Computed values

r2SCAN predicts that the (101) facet of AgCuN₂Te₂Th₂ (space group P4̄m2, no. 115) has a surface energy of 0.77 J/m².

HSE06 gives GeHf₄O₁₆Zr₃ (space group P4̄m2, no. 115) a density of 8.37 g/cm³.

HSE06 predicts that Na2CBr (space group Immm) has a calculated least direct gap of 4.84 eV.

r2SCAN gives Y2Fe3CoSi4 (space group P-4m2) (remark: the magnetic order is undecided) a largest atomic moment of 2.57 μB, a magnetisation of 0.35 T, a size of the spin polarisation at Fermi level of 4 % and a lead of parallel spins over the best other order of 3 meV per magnetic atom.

HSE06 predicts that CsGe₄K₆NaSi₄ (space group P2₁/c, no. 14) has a calculated band gap of 1.57 eV.

r2SCAN gives Ba₃HfSe₅ (space group P4/mbm, no. 127) a volume of 32.7 Å³ per atom.

r2SCAN gives B₄CoTa₃ (space group Pmmm, no. 47) a volume of 10.4 Å³ per atom.

r2SCAN+U gives lithium manganese(III,IV) oxide (space group Pnma, no. 62) a largest atomic moment of 3.31 μB, a magnetisation of 1.22 T and a lead of parallel spins over the best other order of 5.3 meV per magnetic atom.